Computed values

CaZnSn (F-43m), Ga substituting for Sn, 1 in 8 by PBEsol => ΔE_sub 0.73 eV
tetragonal Hf2PdCu intermetallic (P4/mmm), (110)-oriented surface, d_slab = 9.2 Å by r²SCAN => workfunction 4.04 eV
orthorhombic ordered Hf0.5Ti1.5Ga (Pmc21), neutral titanium self-interstitial (Ti_i), 24-atom supercell, referenced to the pure elements by PET-OMAD-S (machine-learned potential) => formation energy 2.26 eV
monoclinic potassium copper hydride KCuH2 (C2/m), (110)-oriented surface, d_slab = 4.2 Å by PBEsol => E_surf 0.45 J/m2
rhombohedral calcium tin oxide CaSnO3 (R-3), molybdenum-on-tin substitution (MoSn), site fraction 1/6 by r²SCAN (remark: doubtful) => highest spin magnetic moment among all atomic sites 1.246 μB
tetragonal titanium tantalum niobium carbide TiTa2NbC4 (I-4m2) by PET-OMat-S (machine-learned potential) => lowest Γ-point phonon frequency excluding acoustic modes (imaginary reported as negative) 139.3 1/cm
D019 WCo3 (P63/mmc) by PBEsol+DMFT => largest screened d-shell local moment in the paramagnetic phase 0.227 μB, largest instantaneous d-electron local moment 1.462 μB
CuInAl4O8 (F-43m), neutral Cu vacancy, 56-atom cell, from the pure elements by PBEsol => formation energy 0.02 eV
trigonal BaMgAu2Zn2 intermetallic (P-3m1), (10-10)-oriented surface, d_slab = 11.7 Å by PBEsol => calculated band-gap energy 0.00 eV
LaYAg2 (Fm-3m), (110) surface, 5.2 Å film by r2SCAN+SOC (remark: doubtful: it includes the strain energy of another functional's geometry) => E_surf 0.91 J/m2
MgPd6Ga8 (R-3), (10-11) surface, 11.8 Å film by r²SCAN => near-Fermi-level density of states (DOS, window half-width ≈ 0.2 eV) 0.284 states/eV per atom
rhombohedral ordered In0.25Al0.75Sb (R3m), silicon-on-antimony substitution (SiSb) (site 1 of 4), 6.25% Si-doped by r²SCAN => lattice parameter a 4.404 Å, unit-cell parameter c 43.41 Å, doped-site bond distance d_avg, averaged over the 4 nearest neighbours 2.544 Å, relative change in mean atomic volume -1.667 %
tetragonal strontium cobalt platinum oxide Sr2CoPtO6 (I4/m) by HSE06 (remark: doubtful: it includes the strain energy of another functional's geometry) => formation energy from the elements -1.58 eV/atom
hexagonal Y2FeCo3 intermetallic (P63/mmc), (10-10)-oriented surface, d_slab = 8.8 Å by HISS => calculated band-gap energy 0.00 eV
hexagonal yttrium nickel phosphide YNiP (P63/mmc), neutral phosphorus vacancy (VP), 36-atom supercell, referenced to the pure elements by HSE06 (remark: doubtful: it includes the strain energy of another functional's geometry) => formation energy 4.42 eV
trigonal Fe2Al intermetallic (P-3m1), (0001)-oriented surface, d_slab = 7.6 Å by PBEsol+DMFT => largest screened d-shell local moment in the paramagnetic phase 2.261 μB, largest instantaneous d-electron local moment 2.509 μB